Simulation summary

| formula | space group | system | theory | mean relative phonon linewidth at room temperature (BTE, r2SCAN+U) [%] | wave-like tunneling fraction of the lattice thermal conductivity at room temperature from the Boltzmann transport equation with r2SCAN+U [%] |
|---|---|---|---|---|---|
| MoO2H | Pmn21, #31 | temperature: 300 | Boltzmann equation in r2SCAN+U | 0.54 | 0.27 |
| WBO3 | R-3c | temperature: 300, grain: 20 | Boltzmann equation in r2SCAN+U | 0.60 | 1.00 |